monoclinic ZrO2, F–F defect pair (F_O–F_i), charge -1, spin 1/2, on the O site with 3 Zr at a mean 2.09 Å, about C1 symmetry, nucleus: Zr with 6 O at 2.13 to 2.30 Å and 2 F at 2.31 to 2.52 Å, with the most spin | r2SCAN on HSE06 geometries (remark: hardly checked against measurements for such a metal; the orbital term is left out, and may be large; the isotropic part lacks core polarization; in a test radical the isotropic part was over 25% off the all-electron value) | ⁹¹Zr dipolar hyperfine term T (A∥ = a_iso + 2T): -11.9 MHz
ordered Hf0.5Zr0.5O2 in #7, Al–Ti defect pair (Al_Hf–Ti_Hf), polar orthorhombic phase, Hf and Zr in alternate (001) planes, charge 0, spin 1/2, about C1 symmetry, nucleus: Zr with 7 O at 2.05 to 2.34 Å, 3.57 Å from the atom with the most spin | r2SCAN on HSE06 geometries (remark: a lower, rearranged state exists; the isotropic part lacks core polarization; in a test radical the isotropic part was over 25% off the all-electron value) | ⁹¹Zr dipolar hyperfine term T (A∥ = a_iso + 2T): -0.44 MHz